First-principles data

r²SCAN gives MoZnO4 (Fd-3m, #227) a clamped-ion dielectric permittivity ε(∞) of 3.84, a minimum optical vibrational frequency of 87 1/cm, a wavenumber of the highest vibrational mode at the Brillouin zone center with TO–LO splitting of 984 1/cm and a width of the negative-permittivity region between 770 and 1250 cm⁻¹ of 116 1/cm.
r²SCAN gives SnHfO4 (P2_12_12, #18) an average electron effective mass of 0.41 m_e.